DFT results

formula  space group  case  theory  result  measured
scheelite-type calcium molybdate  -  -  r²SCAN  ⟨ε∞⟩ 3.746; orientationally averaged refractive index in the long-wavelength limit 1.935; Δn (ne − no) 0.003  refractive index = 1.974 (powellite, tetragonal, at 589 nm), size of the birefringence = 0.011 (powellite, at 589 nm)
HfTiNS  P-3m1  -  GGA-PBEsol  room-temperature resistivity 23 μΩ·cm  -
Hf2ZrSSe5  Cm  -  LAK  calculated bandgap energy 1.0 eV  -
SrN6  Fddd  at 7.5 GPa  TASK  calculated lowest direct bandgap 4.976 eV  -